DFT results

Within r2SCAN+rVV10, Gd2NBr3 [P-1] is found to have a F_vib(50 K) of 31 meV atom⁻¹, a F_vib(100 K) of 26 meV atom⁻¹, a F_vib(200 K) of 2 meV atom⁻¹, a F_vib(298 K) of -32 meV atom⁻¹, a F_vib(600 K) of -180 meV atom⁻¹ and a F_vib(1000 K) of -433 meV atom⁻¹.
Cs2Pt3O8 [C2/m] was studied in r²SCAN, where its F_vib(50 K) equals 62 meV atom⁻¹, its F_vib(100 K) equals 59 meV atom⁻¹, its F_vib(200 K) equals 45 meV atom⁻¹, its F_vib(298 K) equals 25 meV atom⁻¹, its F_vib(600 K) equals -75 meV atom⁻¹ and its F_vib(1000 K) equals -264 meV atom⁻¹.
Within r²SCAN, ZrTi2Ni9 [R-3m] is found to have a F_vib(50 K) of 38 meV atom⁻¹, a F_vib(100 K) of 36 meV atom⁻¹, a F_vib(200 K) of 23 meV atom⁻¹, a F_vib(298 K) of -1 meV atom⁻¹, a F_vib(600 K) of -115 meV atom⁻¹ and a F_vib(1000 K) of -326 meV atom⁻¹.
kesterite Cu2ZnGeS4 [I-4] was studied in r²SCAN, where its F_vib(50 K) equals 39 meV atom⁻¹, its F_vib(100 K) equals 36 meV atom⁻¹, its F_vib(200 K) equals 19 meV atom⁻¹, its F_vib(298 K) equals -7 meV atom⁻¹, its F_vib(600 K) equals -128 meV atom⁻¹ and its F_vib(1000 K) equals -348 meV atom⁻¹.
Within r²SCAN, ordered Sc3.5In1.5N [Cmmm] is found to have a F_vib(50 K) of 42 meV atom⁻¹, a F_vib(100 K) of 40 meV atom⁻¹, a F_vib(200 K) of 25 meV atom⁻¹, a F_vib(298 K) of 2 meV atom⁻¹, a F_vib(600 K) of -113 meV atom⁻¹ and a F_vib(1000 K) of -323 meV atom⁻¹.
Ag2HgSI2 [Cmc21] was studied in r2SCAN+rVV10, where its F_vib(50 K) equals 16 meV atom⁻¹, its F_vib(100 K) equals 5 meV atom⁻¹, its F_vib(200 K) equals -32 meV atom⁻¹, its F_vib(298 K) equals -80 meV atom⁻¹, its F_vib(600 K) equals -271 meV atom⁻¹ and its F_vib(1000 K) equals -584 meV atom⁻¹.
Ba2MnGe2O7 [P-421m] was studied in r2SCAN+U, where its F_vib(50 K) equals 60 meV atom⁻¹, its F_vib(100 K) equals 58 meV atom⁻¹, its F_vib(200 K) equals 44 meV atom⁻¹, its F_vib(298 K) equals 23 meV atom⁻¹, its F_vib(600 K) equals -79 meV atom⁻¹ and its F_vib(1000 K) equals -271 meV atom⁻¹.
gamma2-Mn5Al8 was studied in r²SCAN, where its F_vib(50 K) equals 44 meV atom⁻¹, its F_vib(100 K) equals 42 meV atom⁻¹, its F_vib(200 K) equals 30 meV atom⁻¹, its F_vib(298 K) equals 9 meV atom⁻¹, its F_vib(600 K) equals -98 meV atom⁻¹ and its F_vib(1000 K) equals -298 meV atom⁻¹.
Within r2SCAN+rVV10, Li2C6H4O8S2·2H2O [P-1] is found to have a F_vib(50 K) of 171 meV atom⁻¹, a F_vib(100 K) of 170 meV atom⁻¹, a F_vib(200 K) of 164 meV atom⁻¹, a F_vib(298 K) of 155 meV atom⁻¹, a F_vib(600 K) of 101 meV atom⁻¹ and a F_vib(1000 K) of -12 meV atom⁻¹.
Within r2SCAN+rVV10, AgCrP2S6 [P2/c] is found to have a F_vib(50 K) of 48 meV atom⁻¹, a F_vib(100 K) of 45 meV atom⁻¹, a F_vib(200 K) of 30 meV atom⁻¹, a F_vib(298 K) of 6 meV atom⁻¹, a F_vib(600 K) of -107 meV atom⁻¹ and a F_vib(1000 K) of -315 meV atom⁻¹.
CaIr(BO3)2 [R-3] was studied in r²SCAN, where its F_vib(50 K) equals 98 meV atom⁻¹, its F_vib(100 K) equals 97 meV atom⁻¹, its F_vib(200 K) equals 90 meV atom⁻¹, its F_vib(298 K) equals 78 meV atom⁻¹, its F_vib(600 K) equals 10 meV atom⁻¹ and its F_vib(1000 K) equals -131 meV atom⁻¹.
Within r²SCAN, Gd2Si2O7 [C2/m] is found to have a F_vib(50 K) of 81 meV atom⁻¹, a F_vib(100 K) of 79 meV atom⁻¹, a F_vib(200 K) of 70 meV atom⁻¹, a F_vib(298 K) of 54 meV atom⁻¹, a F_vib(600 K) of -27 meV atom⁻¹ and a F_vib(1000 K) of -187 meV atom⁻¹.
Within r²SCAN, MgBe2P2 [P-3m1] is found to have a F_vib(50 K) of 62 meV atom⁻¹, a F_vib(100 K) of 61 meV atom⁻¹, a F_vib(200 K) of 53 meV atom⁻¹, a F_vib(298 K) of 38 meV atom⁻¹, a F_vib(600 K) of -46 meV atom⁻¹ and a F_vib(1000 K) of -214 meV atom⁻¹.
Within r2SCAN+rVV10, Al(OH)2I·2H2O [C2/c] is found to have a F_vib(50 K) of 186 meV atom⁻¹, a F_vib(100 K) of 184 meV atom⁻¹, a F_vib(200 K) of 176 meV atom⁻¹, a F_vib(298 K) of 163 meV atom⁻¹, a F_vib(600 K) of 97 meV atom⁻¹ and a F_vib(1000 K) of -34 meV atom⁻¹.
YGa2 [P6/mmm] was studied in r²SCAN, where its F_vib(50 K) equals 27 meV atom⁻¹, its F_vib(100 K) equals 22 meV atom⁻¹, its F_vib(200 K) equals 0.0 meV atom⁻¹, its F_vib(298 K) equals -33 meV atom⁻¹, its F_vib(600 K) equals -177 meV atom⁻¹ and its F_vib(1000 K) equals -428 meV atom⁻¹.
Within r²SCAN, NiAs-type MnSe is found to have a F_vib(50 K) of 24 meV atom⁻¹, a F_vib(100 K) of 20 meV atom⁻¹, a F_vib(200 K) of -3 meV atom⁻¹, a F_vib(298 K) of -37 meV atom⁻¹, a F_vib(600 K) of -185 meV atom⁻¹ and a F_vib(1000 K) of -441 meV atom⁻¹.
Sr2C3 [Fdd2] was studied in r²SCAN, where its F_vib(50 K) equals 76 meV atom⁻¹, its F_vib(100 K) equals 73 meV atom⁻¹, its F_vib(200 K) equals 60 meV atom⁻¹, its F_vib(298 K) equals 38 meV atom⁻¹, its F_vib(600 K) equals -62 meV atom⁻¹ and its F_vib(1000 K) equals -249 meV atom⁻¹.
Within r²SCAN, Cs3Al2F9 [P63/mmc] is found to have a F_vib(50 K) of 50 meV atom⁻¹, a F_vib(100 K) of 46 meV atom⁻¹, a F_vib(200 K) of 29 meV atom⁻¹, a F_vib(298 K) of 3 meV atom⁻¹, a F_vib(600 K) of -115 meV atom⁻¹ and a F_vib(1000 K) of -327 meV atom⁻¹.
Within r2SCAN+rVV10, Sb2TeSe2 [R3m] is found to have a F_vib(50 K) of 17 meV atom⁻¹, a F_vib(100 K) of 10 meV atom⁻¹, a F_vib(200 K) of -20 meV atom⁻¹, a F_vib(298 K) of -61 meV atom⁻¹, a F_vib(600 K) of -234 meV atom⁻¹ and a F_vib(1000 K) of -522 meV atom⁻¹.
Within r²SCAN, Na2BaTiO4 [I-42m] is found to have a F_vib(50 K) of 56 meV atom⁻¹, a F_vib(100 K) of 54 meV atom⁻¹, a F_vib(200 K) of 41 meV atom⁻¹, a F_vib(298 K) of 19 meV atom⁻¹, a F_vib(600 K) of -84 meV atom⁻¹ and a F_vib(1000 K) of -277 meV atom⁻¹.
Ag3VSe3S [R3m] was studied in r2SCAN+rVV10, where its F_vib(50 K) equals 28 meV atom⁻¹, its F_vib(100 K) equals 21 meV atom⁻¹, its F_vib(200 K) equals -4 meV atom⁻¹, its F_vib(298 K) equals -40 meV atom⁻¹, its F_vib(600 K) equals -193 meV atom⁻¹ and its F_vib(1000 K) equals -455 meV atom⁻¹.
La3CuSnS7 [P63] was studied in r²SCAN, where its F_vib(50 K) equals 34 meV atom⁻¹, its F_vib(100 K) equals 30 meV atom⁻¹, its F_vib(200 K) equals 11 meV atom⁻¹, its F_vib(298 K) equals -18 meV atom⁻¹, its F_vib(600 K) equals -149 meV atom⁻¹ and its F_vib(1000 K) equals -382 meV atom⁻¹.
Within r²SCAN, Ag4TeO5 [I4/m] is found to have a F_vib(50 K) of 47 meV atom⁻¹, a F_vib(100 K) of 42 meV atom⁻¹, a F_vib(200 K) of 24 meV atom⁻¹, a F_vib(298 K) of -3 meV atom⁻¹, a F_vib(600 K) of -125 meV atom⁻¹ and a F_vib(1000 K) of -345 meV atom⁻¹.
Mg2ZnBi2 [Ibam] was studied in r2SCAN+rVV10, where its F_vib(50 K) equals 20 meV atom⁻¹, its F_vib(100 K) equals 13 meV atom⁻¹, its F_vib(200 K) equals -16 meV atom⁻¹, its F_vib(298 K) equals -56 meV atom⁻¹, its F_vib(600 K) equals -223 meV atom⁻¹ and its F_vib(1000 K) equals -505 meV atom⁻¹.
Pt2Mo-type VNi2 [Immm] was studied in r²SCAN, where its F_vib(50 K) equals 39 meV atom⁻¹, its F_vib(100 K) equals 38 meV atom⁻¹, its F_vib(200 K) equals 25 meV atom⁻¹, its F_vib(298 K) equals 2 meV atom⁻¹, its F_vib(600 K) equals -110 meV atom⁻¹ and its F_vib(1000 K) equals -317 meV atom⁻¹.
Within r²SCAN, Al4SiO8 [C2/m] is found to have a F_vib(50 K) of 96 meV atom⁻¹, a F_vib(100 K) of 95 meV atom⁻¹, a F_vib(200 K) of 92 meV atom⁻¹, a F_vib(298 K) of 84 meV atom⁻¹, a F_vib(600 K) of 28 meV atom⁻¹ and a F_vib(1000 K) of -97 meV atom⁻¹.
Ba3Ta2O7 [I4/mmm] was studied in r²SCAN, where its F_vib(50 K) equals 52 meV atom⁻¹, its F_vib(100 K) equals 50 meV atom⁻¹, its F_vib(200 K) equals 37 meV atom⁻¹, its F_vib(298 K) equals 15 meV atom⁻¹, its F_vib(600 K) equals -89 meV atom⁻¹ and its F_vib(1000 K) equals -285 meV atom⁻¹.
K3U2ZrO9 [P3m1] was studied in r2SCAN+U, where its F_vib(50 K) equals 49 meV atom⁻¹, its F_vib(100 K) equals 46 meV atom⁻¹, its F_vib(200 K) equals 33 meV atom⁻¹, its F_vib(298 K) equals 10 meV atom⁻¹, its F_vib(600 K) equals -98 meV atom⁻¹ and its F_vib(1000 K) equals -299 meV atom⁻¹.
Within r²SCAN, LaGeS3 [P21/c] is found to have a F_vib(50 K) of 36 meV atom⁻¹, a F_vib(100 K) of 32 meV atom⁻¹, a F_vib(200 K) of 14 meV atom⁻¹, a F_vib(298 K) of -14 meV atom⁻¹, a F_vib(600 K) of -143 meV atom⁻¹ and a F_vib(1000 K) of -372 meV atom⁻¹.
MgSn3Se4 [R-3m] was studied in r2SCAN+rVV10, where its F_vib(50 K) equals 18 meV atom⁻¹, its F_vib(100 K) equals 11 meV atom⁻¹, its F_vib(200 K) equals -18 meV atom⁻¹, its F_vib(298 K) equals -59 meV atom⁻¹, its F_vib(600 K) equals -229 meV atom⁻¹ and its F_vib(1000 K) equals -515 meV atom⁻¹.
BaYCuFeO5 [P4mm] was studied in r2SCAN+U, where its F_vib(50 K) equals 55 meV atom⁻¹, its F_vib(100 K) equals 53 meV atom⁻¹, its F_vib(200 K) equals 42 meV atom⁻¹, its F_vib(298 K) equals 23 meV atom⁻¹, its F_vib(600 K) equals -75 meV atom⁻¹ and its F_vib(1000 K) equals -261 meV atom⁻¹.
Within r²SCAN, SrSi6 [Cmcm] is found to have a F_vib(50 K) of 47 meV atom⁻¹, a F_vib(100 K) of 45 meV atom⁻¹, a F_vib(200 K) of 32 meV atom⁻¹, a F_vib(298 K) of 11 meV atom⁻¹, a F_vib(600 K) of -96 meV atom⁻¹ and a F_vib(1000 K) of -295 meV atom⁻¹.